First-principles data

Task: estimate the HSE06 on r2SCAN geometries result for an O atom (bonded to 2 In and 2 Ga; 3.30 Å from the defect) at interstitial H (charge -1; as a hydroxyl; nearest metals Ga at 2.5 Å, In at 2.5 Å, Ga at 2.6 Å, Ga at 3.0 Å and Ga at 3.0 Å) in amorphous phase of In-Ga-Zn-O with 2:3:1 cation stoichiometry (remark: such values missed their lab check; a learned potential made the glass; it may ionize in a larger cell; metals trap two of the electrons, and in HSE06 such forms are almost never as stable as charge +1).
Answer: ¹⁷O quadrupole coupling constant (C_Q) 3.83 MHz

Task: estimate the dielectric-dependent range-separated hybrid r2SCAN result for Sb_Se defect in a free-standing InSe monolayer (remark: such values missed their lab check).
Answer: (+1/0) defect level above the top of the valence band 0.44 eV, (+1/0) defect level below the bottom of the conduction band 2.73 eV, absolute (+1/0) transition level (vacuum level = 0) -6.50 eV, (0/−1) defect level above the top of the valence band 1.53 eV, (0/−1) defect level below the bottom of the conduction band 1.64 eV and absolute (0/-1) transition level (vacuum level = 0) -5.41 eV

Task: estimate the BEEF-vdW on rescaled rev-vdW-DF2 geometries result for Ni in place of one Si atom 3.1 Å below the Ni-terminated δ-Ni2Si(100) surface (axes b < a < c) (remark: the same calculation in rev-vdW-DF2 missed its lab check on pure metals; the clean slab may be magnetic).
Answer: substitution energy relative to bulk Si and ferromagnetic bulk Ni 1.97 eV

Task: estimate the transition-state theory on PBE0-D3(BJ) result for the gas-phase reaction NiCp2 + HF → NiCpF + CpH (remark: not checked against measurements; the saddle lies below the separated products; the barrier from the reactants' complex may be much higher).
Answer: decadic logarithm of the rate per molecule (s⁻¹) at T = 200 °C with 100 Pa of the co-reactant -2.8, decadic logarithm of the rate per molecule (s⁻¹) at T = 300 °C with 100 Pa of the co-reactant -1.6 and decadic logarithm of the rate per molecule (s⁻¹) at T = 400 °C with 100 Pa of the co-reactant -0.8

Q: What does RPBE//rev-vdW-DF2 give for the cyclo-C(CH$_2$CH$_3$)CH$_2$CH$_2$CHCHCH adsorption structure on Ru(10$\bar{1}$5) (remark: the same calculation in rev-vdW-DF2 missed its lab check on binding energies)?
A: The harmonic-oscillator adsorption free energy at 10 Pa, 200 °C is -0.02 eV, the harmonic-oscillator adsorption free energy at 10 Pa, 300 °C is 0.27 eV and the harmonic-oscillator adsorption free energy at 10 Pa, 400 °C is 0.56 eV.

Task: estimate the B2GP-PLYP-D3(BJ)//ωB97X-D3(BJ) result for the gas-phase dissociative electron attachment e⁻ + MoCp → Mo + Cp⁻ (remark: not checked against measurements).
Answer: reaction threshold energy from thermochemistry at 0 K 0.65 eV

Q: What does transition-state theory on r2SCAN+rVV10 give for (1-ethyl-1,4-cyclohexadiene)(ethylbenzene)ruthenium adsorbed on OH-covered Cu$_2$O(100) (5.6 bridging OH per nm²), a model for native Cu oxide (1.43 nm² supercell) (remark: not checked against measurements; crowded by its periodic images)?
A: The Arrhenius activation energy E$_a$,des for desorption of the intact molecule, T = 250 °C is 1.11 eV, the log10 of the desorption prefactor of the molecularly adsorbed species in s⁻¹ at 250 °C is 18.7, the decadic logarithm of the molecular desorption rate constant in s⁻¹ at 150 °C is 5.5, the decadic logarithm of the molecular desorption rate constant in s⁻¹ at 250 °C is 8.0, the decadic logarithm of the molecular desorption rate constant in s⁻¹ at 350 °C is 9.7 and the decadic logarithm of the molecular desorption rate constant in s⁻¹ at 450 °C is 10.9.

Q: What does ωB97M-V/SMD//B3LYP-D4 give for the aqueous cleavage of the Si-N bond of Si(NH2)2F-NHSiH3 (a cluster model of silicon nitride) by HF (no further explicit waters, etchant at 1 mol/L, associative path) (remark: this method missed its lab check)?
A: The E$_{el}$(reactant complex) − E$_{el}$(separated reactants) is -44.7 kJ mol⁻¹, the TS1 electronic energy relative to infinitely separated reactants (Si-F bond forming, H transferring) is 8.7 kJ mol⁻¹, the electronic energy change on forming the intermediate adduct from the isolated reactants is -91.3 kJ mol⁻¹, the ΔE$_{elec}$ of the Si–N bond-breaking transition state TS2 vs. separated reactants is -77.3 kJ mol⁻¹ and the ΔE$_{elec}$ of the product complex vs. separated reactants is -84.8 kJ mol⁻¹.

Task: estimate the r2SCAN with HSE06 band edges result for Pd substituting for Al in α-alumina [R$\bar{3}$c] (remark: less sure for a partly filled d or f shell; an unsure finite-size correction; the host's gap may be too narrow).
Answer: (−2/−3) defect level above the top of the valence band 6.75 eV and (−2/−3) defect level below the bottom of the conduction band 1.36 eV

Task: estimate the r2SCAN+rVV10 result for atomic Cl adsorbed on a free monolayer of h-BN (coverage 0.74 per nm²).
Answer: deformation energy of the surface 0.05 eV, interaction energy of the strained adsorbate and surface in the distortion/interaction analysis -0.70 eV, non-local van der Waals contribution to the adsorption energy -0.10 eV, change in vibrational zero-point energy (ZPE) due to adsorption 0.02 eV and highest harmonic ν̃ of the adsorbate 153 1/cm

Task: estimate the harmonic transition-state theory on r2SCAN+rVV10//rev-vdW-DF2 result for *AlH$_3$I → *AlH$_3$ + *I on Al$_3$Ta(110) (Al-terminated) (remark: the same calculation in rev-vdW-DF2 missed its lab check on barriers).
Answer: log10 k$_f$(200 °C) in s⁻¹ 11.4, log10 k$_f$(300 °C) in s⁻¹ 11.7, log10 k$_f$(400 °C) in s⁻¹ 11.9 and log10 of the reverse rate constant in s⁻¹ at 300 °C, per site at unit coverages 10.8

Task: estimate the one-shot HSE06 on r2SCAN+rVV10 orbitals and geometries result for a free-standing (010) film of 4 cation layers cut from monoclinic (P21/c) HfO2 (bare) (remark: not checked against measurements; it may have no barrier to the lower form; only metastable; the k-mesh can miss a band edge).
Answer: average ionization potential of the two surfaces 8.55 eV, electron affinity averaged over both surfaces 3.25 eV and theoretical bandgap energy (counting any surface states) 5.3 eV

Task: estimate the r2SCAN+rVV10 result for a W monomer on bare RuAl(110) (remark: this method missed its lab check on metal adatoms; the slab's magnetism may be an artefact).
Answer: E$_b$ of the adatom relative to the free atom (negative = bound) -6.248 eV

Task: estimate the r²SCAN result for an In atom (bonded to 5 O; 3.83 Å from the defect) at interstitial H (charge +1; as a hydroxyl; nearest metals Zn at 2.5 Å, In at 2.6 Å, In at 2.9 Å, In at 3.1 Å and Ga at 3.2 Å) in amorphous In-Ga-Zn oxide (In:Ga:Zn = 4:2:3) (remark: such values missed their lab check, which had only other elements; a learned potential made the glass).
Answer: QCC C_Q for In-115 252 MHz and EFG asymmetry parameter η 0.38

Q: What does CCSD(T)//ωB97X-D3(BJ) give for the gas-phase ion-pair formation e⁻ + PH2(OSiMe3) → PH(OSiMe3)⁺ + H⁻ + e⁻ (remark: not checked against measurements)?
A: The reaction threshold energy from thermochemistry at 0 K is 9.96 eV.

Q: What does LAK on r2SCAN geometries give for an O atom (neighbours Ga at 1.90 Å (which has 3 O), Zn at 1.97 Å (4 O), In at 2.19 Å (5 O), In at 2.32 Å (5 O); 2.32 Å from the defect) at an O vacancy (charge +1; the missing O was bonded to 1 In, 1 Ga and 2 Zn; nearest metals Ga at 1.6 Å, In at 2.1 Å, Zn at 2.5 Å, Zn at 2.5 Å and Zn at 3.7 Å) in a-InGaZnO$_4$ (cooling rate 3 K/ps) (remark: a learned potential made the glass; this form is never the stable one in HSE06)?
A: The integrated s spin density within the atom's PAW sphere is 0.008 electrons and the p-electron spin moment of the atom within its PAW sphere is 0.057 electrons.